formula, system, method, remark, ground-state QTAIM charge of Si [e], "Bader charge on Si in the core-hole state, including the charge of the hole [e]", change in adsorbate Bader electron population from the ground state to the core-hole state (overestimates electron transfer)
amorphous SiO2 with 4.1 OH per nm², "Si atom (bonded to 2 H, and to O of the surface) of intact adsorbed SiH2, coverage 0.69 per nm²", r2SCAN on r2SCAN+rVV10 geometries, "one small patch, and a learned potential made the glass; the surface is metastable, as it has a lower form; at best metastable, as a reacted form is lower", 1.45, 1.24, 0.31